Calculations on Y2Br2Cl (space group C2/m) with r2SCAN+rVV10 yield a mean atoms-in-molecules (AIM) basin volume for Y of 22.5 Å3, a mean atoms-in-molecules (AIM) basin volume for Br of 33.2 Å3 and a mean atoms-in-molecules (AIM) basin volume for Cl of 26.6 Å3.
Calculations on La2ScPt4Sn3 (space group P-4m2) with r²SCAN yield a La 5d partial density of states at the Fermi level per eV per La atom of 1.16, a La 4f partial density of states at the Fermi level per eV per La atom of 0.11, a Sc 3d partial density of states at the Fermi level per eV per Sc atom of 1.23, a Pt 5d partial density of states at the Fermi level per eV per Pt atom of 0.34, a Sn 5s partial density of states at the Fermi level per eV per Sn atom of 0.033 and a Sn 5p partial density of states at the Fermi level per eV per Sn atom of 0.53.